Calculated properties

r2SCAN+rVV10//rev-vdW-DF2 predicts that CH2N adsorbed on Ni-terminated δ-Ni2Si(100) (axes b < a < c) (remark: the same calculation in rev-vdW-DF2 missed its lab check) has a formation energy w.r.t. CH4(g) + NH3(g) + H2(g) of 1.55 eV.
HSE06 gives interstitial H near the interface of HfO2/SiO2 on Si0.75Ge0.25(001) strained to Si (0.5 Å into the Si0.75Ge0.25 from interface 4, the lower (001) face of Si0.75Ge0.25 against SiO2, bonded to 1 Si at charge +1, bonded to 1 Si at charge -1, Fermi level at the VBM of Si0.75Ge0.25, against H2 molecules) (remark: one site in one model; not checked against measurements) a ΔEf, charge state +1 of 0.60 eV, a ΔEf, charge state 0 of 1.26 eV and a ΔEf, charge state -1 of 1.49 eV.